Computed values

1. LaScAl2 (Fm-3m), on the lattice of LaScZn2: PBEsol computed band gap 0.00 eV
2. BiSbGeO5 (Cm), +2.4% uniaxial strain along [001], other dimensions held: HSE06 computed band gap 3.43 eV
3. rhombohedral InScAl3N5 (No. 160): PBE0 computed band gap 3.39 eV
4. tetragonal Mo5IrAl2 (No. 115): HSE06 computed band gap 0.00 eV
5. rhombohedral InAl3P4 (No. 160): HSE06 computed band gap 1.87 eV
6. tetragonal SrAuCuSi2 (No. 119), ε_[001] = -0.8%, uniaxial: HSE06 computed band gap 0.00 eV
7. monoclinic Nb3W2Mo (No. 10), under uniaxial strain of +2.25% in the [001] direction, other dimensions fixed: TM computed band gap 0.00 eV
8. tetragonal CaRuO4 (No. 88), (001) in-plane biaxial strain of -0.5%: r²SCAN0 computed band gap 3.24 eV
9. hexagonal CdN2 (No. 191): HSE06 computed band gap 0.00 eV
10. monoclinic CaP4 (No. 14): SCAN0 computed band gap 1.91 eV
11. D022 TaPt3 (No. 139): HISS computed band gap 0.00 eV
12. tetragonal bismuth oxyselenide (No. 139), (110) in-plane biaxial strain of +3%: SCAN+rVV10 computed band gap 0.61 eV